DFT-HSE06 run on GaN, K on the Ga site, charge 0, spin 1, about Cs symmetry, nucleus: Ga with 4 N at 1.93 to 1.94 Å, 1.94 Å from the atom with the most spin, mean of 2 alike (remark: the isotropic part lacks core polarization) finished: isotropic ⁶⁹Ga hyperfine coupling a = -46.7 MHz, axial ⁶⁹Ga hyperfine coupling b (A∥ = a + 2b) = -0.53 MHz
DFT-HSE06 run on β-Ga2O3, N on the O site next to interstitial Ga, charge +1, spin 1/2, on the O site with 3 Ga at a mean 1.87 Å, about Cs symmetry, nucleus: Ga with 3 O at 1.85 to 1.95 Å, 1 N at 1.96 Å and 1 Ga at 2.52 Å, part of the defect and with the most spin (remark: this charge is never the stable one; the isotropic part lacks core polarization) finished: isotropic ⁶⁹Ga hyperfine coupling a = 1832 MHz, axial ⁶⁹Ga hyperfine coupling b (A∥ = a + 2b) = 63.6 MHz